First-principles data

With LDA, we obtain for InAl4P4Sb (R3m) (uniaxially strained by -3% along [11-20]) a ΔE vs. the undeformed cell of 7.107 meV atom⁻¹ and a uniaxial stress σ (positive in tension) of -3.196 GPa.
Calculations on Heusler TiCo2Al (Fm-3m) ((001) in-plane biaxial strain of +2.4%) with EAM (force field) yield a ΔE vs. the undeformed cell of -0.144 meV atom⁻¹ and a mean in-plane stress σ_∥ (positive = tensile) of 0.263 GPa.